{"compound": "ordered GaAs0.5Sb0.5(1 0 0) surface", "space_group": "Pmn2_1", "system": "6.2 Å film", "method": "HISS", "IP [eV]": 5.4}
{"compound": "Ca2NCl(11-20) surface", "space_group": "P6_3/mmc", "system": "7.2 Å film", "method": "DFT (r2SCAN)", "IP [eV]": 3.1}
{"compound": "VSiO3", "system": "(001)-oriented film, about 10 Å thick (on the ordered crystal's own axes), with Se for the outermost O", "method": "hybrid DFT (HSE06)", "IP [eV]": 5.5}
{"compound": "MgIn2Se4(1 0 1) surface", "space_group": "I-42m", "system": "10.3 Å film", "method": "DFT (r2SCAN)", "IP [eV]": 6.2}
{"compound": "LaYO3", "space_group": "P6/mmm", "system": "(10-11) surface, 12.1 Å film", "method": "DFT-PBEsol", "IP [eV]": 4.0}
{"compound": "ordered In0.8Al0.2P0.2Sb0.8(0 1 0) surface", "space_group": "Imm2", "system": "11.2 Å film", "method": "DFT-PBEsol", "IP [eV]": 4.5}
{"compound": "Sr3BeN2O(1 1 0) surface", "space_group": "P4/mmm", "system": "7.9 Å film", "method": "DFT-PBEsol", "IP [eV]": 2.9}
{"compound": "TiSiO4", "space_group": "P21/c", "system": "(001) surface, 9.5 Å film", "method": "LAK", "IP [eV]": 6.8}
{"compound": "AgBr", "system": "(110) film, about 14 Å thick, with Rb for the outermost Ag", "method": "revTPSS", "IP [eV]": 1.9}
{"compound": "ZrMo2SiC4(11-20) surface", "space_group": "P3m1", "system": "6.8 Å film", "method": "HISS+SOC", "IP [eV]": 4.2}
{"compound": "B5PAs3Sb", "space_group": "R3m", "system": "(11-20) surface, 6.8 Å film", "method": "r2SCAN+D3(BJ)-ATM", "IP [eV]": 5.4}
{"compound": "Zr3S2Se4", "system": "sheet", "method": "mBEEF", "IP [eV]": 6.4}
{"compound": "SnPtS2Se2", "system": "neutral Sn vacancy in a sheet, 36-atom cell", "method": "DFT (r2SCAN)", "remark": "doubtful", "IP [eV]": 5.5}
{"compound": "ordered Cd0.6Hg0.2Zn0.2S(11-20) surface", "space_group": "R3m", "system": "8.1 Å film", "method": "SOGGA", "IP [eV]": 5.8}
{"compound": "BaAg2GeS4", "space_group": "I222", "system": "(001) surface, 11.9 Å film", "method": "HISS", "IP [eV]": 6.0}
{"compound": "InGa3N2Sb2", "space_group": "R3m", "system": "(11-20) surface, 7.6 Å film", "method": "hybrid DFT (HSE06)", "IP [eV]": 4.9}
{"compound": "tetragonal YOCl(1 0 0) surface", "space_group": "P4/nmm", "system": "9.7 Å film", "method": "DFT (LDA)", "IP [eV]": 6.2}
{"compound": "ordered Mg0.25Zn0.75S0.75Se0.25(11-20) surface", "space_group": "P3m1", "system": "7.8 Å film", "method": "hybrid DFT (HSE06)", "IP [eV]": 6.7}
{"compound": "K2CdSnS4", "space_group": "I-42m", "system": "(001) surface, 16.8 Å film", "method": "r2SCAN+D3(BJ)", "IP [eV]": 6.1}
{"compound": "baddeleyite-type TiO2(0 1 0) surface", "space_group": "P2_1/c", "system": "9.7 Å film", "method": "DFT-PBEsol", "IP [eV]": 4.2, "measured": "TiO2 (anatase, I41/amd): ionisation energy 7.3 eV (valence band maximum relative to vacuum)"}
{"compound": "KO3I(0 1 0) surface", "space_group": "P2_1/m", "system": "9.6 Å film", "method": "vdW-DF2", "IP [eV]": 6.5}
{"compound": "BaNiO2(1 0 0) surface", "space_group": "Cmcm", "system": "5.6 Å film", "method": "GAM", "IP [eV]": 2.3}
{"compound": "ordered HgSe0.6Te0.4(0 1 0) surface", "space_group": "Imm2", "system": "11.1 Å film", "method": "DFT (LDA)", "IP [eV]": 5.1}
{"compound": "LiAuH2(11-20) surface", "space_group": "R-3m", "system": "11.0 Å film", "method": "hybrid DFT (HSE06)", "IP [eV]": 5.2}